Calculated properties

compound	space group	system	lab value	theory	theoretical bandgap [eV]
monoclinic HfVO4	P2_1, No. 4	spins ferromagnetic	-	LDA	0.0
rhombohedral ordered LiTa0.5Nb0.5O3	R3, No. 146	+1% biaxial strain in the (0001) plane	-	PBE	3.5
rhombohedral CoPd	R-3m, No. 166	+0.75% uniaxial strain along [0001]	unstrained Pd0.5Co0.5 (alloy): band gap = 0 eV (metallic, no gap)	PBE	0.0
antifluorite dipotassium sulfide	-	-	-	PBE	2.3